fcc La (Fm-3m) (-2% (001) biaxial strain) was studied in DFT (PBEsol), where its basal-plane ρλ equals 6.748 10⁻¹⁶ Ω m², its c-axis resistivity–mean free path product equals 6.487 10⁻¹⁶ Ω m², its E_strained − E_unstrained equals 5.074 meV per atom and its average in-plane stress (tensile positive) equals -1.287 GPa.
In the lab, Ag3Sb (phase not stated) shows a resistivity of 108 μΩ cm. Within r2SCAN meta-GGA, Ag3Sb (P-3m1) (remark: doubtful) is found to have a ρ_ab (phonon-limited, 300 K) of 12.31 uOhm cm.